First-principles data

compound  symmetry  system  functional  remark  surface energy [J/m²]
LiMg3Hg  Cmcm  (001) slab  r2SCAN meta-GGA  -  0.8
Sc4Mg3Zn  P4/mmm  (110) slab  r2SCAN meta-GGA  -  1.2
Dy2BC  C2/m  (20-1) slab  r2SCAN meta-GGA  -  0.8
VWNi6  Pmm2  (021) slab  r2SCAN meta-GGA  -  2.7
barium triselenide  P-42_1m  (211) slab  r²SCAN+rVV10  -  0.6
Ti4Zn2O  Fd-3m  (100) surface  r2SCAN meta-GGA  -  1.9
K2SbAs  P2_1/c  (100) slab  r²SCAN+rVV10  -  0.2
Zn2Ge3O8  P63mc  (10-12) surface  r²SCAN+U  may be polar  1.3
BaRhP  P2_13  (110) slab  r2SCAN meta-GGA  -  0.9
Sr2La2Cr3SbO12  C2/m  (31-1) surface  r2SCAN meta-GGA  -  1.5
Zr7O11N2  P1  (12-1) slab  r2SCAN meta-GGA  -  1.2
Li2BaSi  Pmmn  (010) slab  r2SCAN meta-GGA  -  0.6